Calculations on Mo-substituted ZnO (P63mc, Zn-site dopant fraction 6.25%, dopant concentration 2.6×10²¹ cm⁻³) (neutral-dopant supercell, cell held at the pristine r2SCAN lattice, mirror-only site symmetry, spin-orbit coupling omitted) with r2SCAN (remark: not checked against measurements; another form is close in energy, and other methods may prefer it) yield a mean energy of the second-lowest majority-spin Mo d level in the conduction band (above the valence band edge) of 2.22 eV, a bottom of the second-lowest majority-spin Mo d level in the conduction band (above the valence band edge) of 1.79 eV, a top of the second-lowest majority-spin Mo d level in the conduction band (above the valence band edge) of 2.66 eV, a filling of the second-lowest majority-spin Mo d level in the conduction band of 100 % and a share on Mo of the second-lowest majority-spin Mo d level in the conduction band of 61 %.